## CaFeGe (P4/nmm)
HSE06 hybrid DFT results
calculated minimum direct band gap: 0.50 eV

## NdDyCr₂O₈ (F222)
HSE06 hybrid DFT results
remark: 4f levels left out
calculated minimum direct band gap: 2.29 eV

## NaLiMnTe₂ (P3m1)
HSE06 hybrid DFT results
calculated minimum direct band gap: 2.71 eV
calculated E_g (with SOC): 2.42 eV

## TlCuF₃ (I4/mcm)
r2SCAN meta-GGA results
calculated minimum direct band gap: 1.68 eV
calculated E_g (with SOC): 1.60 eV